Computed values

[ωB97M-V//r2SCAN+rVV10] m-ZrO2(-111) hydroxylated with 4.5 bridging OH nm⁻², reaction Ru(tmm)(CO)3 → Ru(tmm)(CO)2* + CO (Ru(tmm)(CO)3 = tricarbonyl(trimethylenemethane)ruthenium) at a full inhibitor layer of aniline (bound by aniline + OH* → C6H6N* + H2O; 2.3 per nm²), 1.33 nm² of surface per supercell (remark: not checked against measurements; other bonds change too): reaction energy (from the separated reactants to the separated products) = 0.21 eV
[optB88-vdW//rev-vdW-DF2] elementary step CHCCHCHCC* + * → CCHCHCC* + CH* on Ru(10-11) (remark: not checked against measurements): reaction energy (each species adsorbed separately) = -0.51 eV
[rev-vdW-DF2//r2SCAN+rVV10] a-HfO2 slab with 6.7 surface OH per nm², reaction O-H* + HfCp(NMe2)3 → O-Hf(C5H5)(NMe2)2* + HNMe2 (HfCp(NMe2)3 = (cyclopentadienyl)tris(dimethylamido)hafnium) at a full inhibitor layer of ethanethiol (bound by EtSH + OH* → C2H5S* + H2O; 3.3 per nm²), less one molecule per cell,, 1.19 nm² of surface per supercell (remark: not checked against measurements; a spectator ligand has slipped on or left its metal; one patch of a glass that a learned potential made): reaction energy (from the separated reactants to the adsorbed products) = -0.61 eV
[RPBE//rev-vdW-DF2] elementary step AlH3I* + * → AlH2I* + H* on Al3Ti(110) with Al termination (remark: this method puts whole depositions too far uphill): reaction energy (each species adsorbed separately) = -0.12 eV